Simulation summary

Q: What does r2SCAN+rVV10 give for the polar Pca2₁ phase of HfO2 with 3.12 cat.% Gd and 3.12 cat.% Nb (zero stress, one Hf30GdNbO64 SQS supercell, coherent switching, oxygen moving across the cation planes, Pbcm pathway) (remark: not checked against measurements)?
A: The switching barrier is 160.8 meV per formula unit, the energy of the reversed state relative to the start, with the dopants left in place is 0.5 meV per formula unit and the spontaneous polarization (half the charge switched along c) is 67.8 μC/cm².